Simulation summary

compound; case; method; remark; result
gaseous VCl3(NCO); name: trichloro(isocyanato)vanadium; G0W0@ωB97X-D3(BJ)//ωB97X-D3(BJ); not checked against measurements; "IE of occupied level 7, numbered from the top with degenerate levels merged 13.0 eV; IE of occupied level 8, numbered from the top with degenerate levels merged 13.0 eV; IE of occupied level 9, numbered from the top with degenerate levels merged 13.3 eV; IE of occupied level 10, numbered from the top with degenerate levels merged 13.4 eV; IE of occupied level 11, numbered from the top with degenerate levels merged 13.6 eV; IE of occupied level 12, numbered from the top with degenerate levels merged 13.6 eV"
gaseous Ge2; name: digermanium; G0W0@ωB97X-D3(BJ)//ωB97X-D3(BJ); not checked against measurements; IE of occupied level 7, numbered from the top with degenerate levels merged 17.5 eV
gaseous Rh(NH2)(OAc)2; name: bis(acetato)(amido)rhodium; G0W0@ωB97X-D3(BJ)//ωB97X-D3(BJ); not checked against measurements; "IE of occupied level 7, numbered from the top with degenerate levels merged 12.3 eV; IE of occupied level 8, numbered from the top with degenerate levels merged 13.9 eV; IE of occupied level 9, numbered from the top with degenerate levels merged 14.5 eV; IE of occupied level 10, numbered from the top with degenerate levels merged 14.8 eV; IE of occupied level 11, numbered from the top with degenerate levels merged 15.8 eV; IE of occupied level 12, numbered from the top with degenerate levels merged 16.0 eV"
gaseous TaHCl2; name: dichlorohydridotantalum; G0W0@ωB97X-D3(BJ)//ωB97X-D3(BJ); not checked against measurements; "IE of occupied level 7, numbered from the top with degenerate levels merged 13.3 eV; IE of occupied level 8, numbered from the top with degenerate levels merged 14.5 eV; IE of occupied level 9, numbered from the top with degenerate levels merged 25.1 eV"
gaseous Co(O2CH); name: (formato)cobalt; G0W0@ωB97X-D3(BJ)//ωB97X-D3(BJ); not checked against measurements; "IE of occupied level 7, numbered from the top with degenerate levels merged 10.3 eV; IE of occupied level 8, numbered from the top with degenerate levels merged 11.0 eV; IE of occupied level 9, numbered from the top with degenerate levels merged 11.2 eV; IE of occupied level 10, numbered from the top with degenerate levels merged 11.6 eV; IE of occupied level 11, numbered from the top with degenerate levels merged 11.7 eV; IE of occupied level 12, numbered from the top with degenerate levels merged 11.8 eV"
gaseous HfCl2(NH2)2; name: diamidodichlorohafnium; G0W0@ωB97X-D3(BJ)//ωB97X-D3(BJ); not checked against measurements; "IE of occupied level 7, numbered from the top with degenerate levels merged 12.9 eV; IE of occupied level 8, numbered from the top with degenerate levels merged 13.6 eV; IE of occupied level 9, numbered from the top with degenerate levels merged 14.1 eV; IE of occupied level 10, numbered from the top with degenerate levels merged 16.7 eV; IE of occupied level 11, numbered from the top with degenerate levels merged 24.2 eV; IE of occupied level 12, numbered from the top with degenerate levels merged 26.3 eV"
gaseous MoO2(OH); name: hydroxodioxomolybdenum; G0W0@ωB97X-D3(BJ)//ωB97X-D3(BJ); not checked against measurements; "IE of occupied level 7, numbered from the top with degenerate levels merged 13.9 eV; IE of occupied level 8, numbered from the top with degenerate levels merged 14.4 eV; IE of occupied level 9, numbered from the top with degenerate levels merged 14.9 eV; IE of occupied level 10, numbered from the top with degenerate levels merged 18.2 eV; IE of occupied level 11, numbered from the top with degenerate levels merged 28.3 eV; IE of occupied level 12, numbered from the top with degenerate levels merged 31.5 eV"
gaseous ZrCl4(AsH3); name: (arsine)tetrachlorozirconium; G0W0@ωB97X-D3(BJ)//ωB97X-D3(BJ); not checked against measurements; "IE of occupied level 7, numbered from the top with degenerate levels merged 13.6 eV; IE of occupied level 8, numbered from the top with degenerate levels merged 14.5 eV; IE of occupied level 9, numbered from the top with degenerate levels merged 22.0 eV; IE of occupied level 10, numbered from the top with degenerate levels merged 24.3 eV; IE of occupied level 11, numbered from the top with degenerate levels merged 24.7 eV; IE of occupied level 12, numbered from the top with degenerate levels merged 38.6 eV"
gaseous WO2Me2; name: dimethyldioxotungsten; G0W0@ωB97X-D3(BJ)//ωB97X-D3(BJ); not checked against measurements; "IE of occupied level 7, numbered from the top with degenerate levels merged 14.1 eV; IE of occupied level 8, numbered from the top with degenerate levels merged 14.7 eV; IE of occupied level 9, numbered from the top with degenerate levels merged 15.1 eV; IE of occupied level 10, numbered from the top with degenerate levels merged 22.8 eV; IE of occupied level 11, numbered from the top with degenerate levels merged 28.0 eV"
gaseous c-C2H4O; name: ethylene oxide; G0W0@ωB97X-D3(BJ)//ωB97X-D3(BJ); not checked against measurements; "IE of occupied level 7, numbered from the top with degenerate levels merged 21.4 eV; IE of occupied level 8, numbered from the top with degenerate levels merged 22.4 eV; IE of occupied level 9, numbered from the top with degenerate levels merged 33.1 eV"
gaseous Hf(NH2)2(NMe2)2; name: diamidobis(dimethylamido)hafnium; G0W0@ωB97X-D3(BJ)//ωB97X-D3(BJ); not checked against measurements; "IE of occupied level 7, numbered from the top with degenerate levels merged 12.8 eV; IE of occupied level 8, numbered from the top with degenerate levels merged 12.8 eV; IE of occupied level 9, numbered from the top with degenerate levels merged 13.7 eV; IE of occupied level 10, numbered from the top with degenerate levels merged 14.9 eV; IE of occupied level 11, numbered from the top with degenerate levels merged 15.2 eV; IE of occupied level 12, numbered from the top with degenerate levels merged 15.5 eV"
gaseous [CuH]2; name: copper monohydride dimer; G0W0@ωB97X-D3(BJ)//ωB97X-D3(BJ); not checked against measurements; IE of occupied level 7, numbered from the top with degenerate levels merged 13.7 eV
gaseous Co(CO)2(NO)(SMe2); name: dicarbonyl(dimethyl sulfide)(nitrosyl)cobalt; G0W0@ωB97X-D3(BJ)//ωB97X-D3(BJ); "not checked against measurements; spin-contaminated"; "IE of occupied level 7, numbered from the top with degenerate levels merged 9.2 eV; IE of occupied level 8, numbered from the top with degenerate levels merged 9.4 eV; IE of occupied level 9, numbered from the top with degenerate levels merged 10.2 eV; IE of occupied level 10, numbered from the top with degenerate levels merged 10.5 eV; IE of occupied level 11, numbered from the top with degenerate levels merged 12.4 eV; IE of occupied level 12, numbered from the top with degenerate levels merged 12.5 eV"
gaseous Hf(NH2)4; name: tetraamidohafnium; G0W0@ωB97X-D3(BJ)//ωB97X-D3(BJ); not checked against measurements; IE of occupied level 7, numbered from the top with degenerate levels merged 25.3 eV
gaseous AsHMe; name: hydrido(methyl)arsenic; G0W0@ωB97X-D3(BJ)//ωB97X-D3(BJ); not checked against measurements; "IE of occupied level 7, numbered from the top with degenerate levels merged 14.8 eV; IE of occupied level 8, numbered from the top with degenerate levels merged 18.3 eV; IE of occupied level 9, numbered from the top with degenerate levels merged 19.2 eV; IE of occupied level 10, numbered from the top with degenerate levels merged 23.1 eV"
gaseous SiCl3(NH3); name: amminetrichlorosilicon; G0W0@ωB97X-D3(BJ)//ωB97X-D3(BJ); not checked against measurements; "IE of occupied level 7, numbered from the top with degenerate levels merged 12.2 eV; IE of occupied level 8, numbered from the top with degenerate levels merged 12.3 eV; IE of occupied level 9, numbered from the top with degenerate levels merged 13.2 eV; IE of occupied level 10, numbered from the top with degenerate levels merged 13.6 eV; IE of occupied level 11, numbered from the top with degenerate levels merged 14.0 eV; IE of occupied level 12, numbered from the top with degenerate levels merged 14.1 eV"
gaseous PbOCl; name: chlorooxolead; G0W0@ωB97X-D3(BJ)//ωB97X-D3(BJ); not checked against measurements; "IE of occupied level 7, numbered from the top with degenerate levels merged 11.9 eV; IE of occupied level 8, numbered from the top with degenerate levels merged 12.0 eV; IE of occupied level 9, numbered from the top with degenerate levels merged 12.4 eV; IE of occupied level 10, numbered from the top with degenerate levels merged 13.8 eV; IE of occupied level 11, numbered from the top with degenerate levels merged 16.7 eV; IE of occupied level 12, numbered from the top with degenerate levels merged 24.1 eV"
gaseous SiH2(NHtBu); name: (tert-butylamido)dihydridosilicon; G0W0@ωB97X-D3(BJ)//ωB97X-D3(BJ); not checked against measurements; "IE of occupied level 7, numbered from the top with degenerate levels merged 12.4 eV; IE of occupied level 8, numbered from the top with degenerate levels merged 12.8 eV; IE of occupied level 9, numbered from the top with degenerate levels merged 13.3 eV; IE of occupied level 10, numbered from the top with degenerate levels merged 13.6 eV; IE of occupied level 11, numbered from the top with degenerate levels merged 14.2 eV; IE of occupied level 12, numbered from the top with degenerate levels merged 14.5 eV"
gaseous SnHBr2; name: dibromohydridotin; G0W0@ωB97X-D3(BJ)//ωB97X-D3(BJ); not checked against measurements; "IE of occupied level 7, numbered from the top with degenerate levels merged 12.4 eV; IE of occupied level 8, numbered from the top with degenerate levels merged 12.5 eV; IE of occupied level 9, numbered from the top with degenerate levels merged 12.9 eV; IE of occupied level 10, numbered from the top with degenerate levels merged 16.2 eV; IE of occupied level 11, numbered from the top with degenerate levels merged 16.8 eV; IE of occupied level 12, numbered from the top with degenerate levels merged 24.0 eV"
gaseous Zr(OEt)3; name: triethoxozirconium; G0W0@ωB97X-D3(BJ)//ωB97X-D3(BJ); not checked against measurements; "IE of occupied level 7, numbered from the top with degenerate levels merged 14.1 eV; IE of occupied level 8, numbered from the top with degenerate levels merged 14.4 eV; IE of occupied level 9, numbered from the top with degenerate levels merged 15.4 eV; IE of occupied level 10, numbered from the top with degenerate levels merged 15.7 eV; IE of occupied level 11, numbered from the top with degenerate levels merged 15.9 eV; IE of occupied level 12, numbered from the top with degenerate levels merged 20.0 eV"
gaseous CH3CF2CH3; name: 2,2-difluoropropane; G0W0@ωB97X-D3(BJ)//ωB97X-D3(BJ); -; "IE of occupied level 7, numbered from the top with degenerate levels merged 17.6 eV; IE of occupied level 8, numbered from the top with degenerate levels merged 18.6 eV"
gaseous CdBr; name: cadmium monobromide; G0W0@ωB97X-D3(BJ)//ωB97X-D3(BJ); not checked against measurements; IE of occupied level 7, numbered from the top with degenerate levels merged 23.0 eV
gaseous Zn(Me-amd); name: (N,N'-dimethylacetamidinato)zinc; G0W0@ωB97X-D3(BJ)//ωB97X-D3(BJ); not checked against measurements; "IE of occupied level 7, numbered from the top with degenerate levels merged 11.5 eV; IE of occupied level 8, numbered from the top with degenerate levels merged 13.5 eV; IE of occupied level 9, numbered from the top with degenerate levels merged 14.0 eV; IE of occupied level 10, numbered from the top with degenerate levels merged 14.3 eV; IE of occupied level 11, numbered from the top with degenerate levels merged 14.7 eV; IE of occupied level 12, numbered from the top with degenerate levels merged 15.4 eV"
gaseous Cr(CO)5(NCMe); name: (acetonitrile)pentacarbonylchromium; G0W0@ωB97X-D3(BJ)//ωB97X-D3(BJ); not checked against measurements; "IE of occupied level 7, numbered from the top with degenerate levels merged 14.7 eV; IE of occupied level 8, numbered from the top with degenerate levels merged 15.1 eV; IE of occupied level 9, numbered from the top with degenerate levels merged 15.5 eV; IE of occupied level 10, numbered from the top with degenerate levels merged 16.4 eV; IE of occupied level 11, numbered from the top with degenerate levels merged 16.9 eV; IE of occupied level 12, numbered from the top with degenerate levels merged 17.8 eV"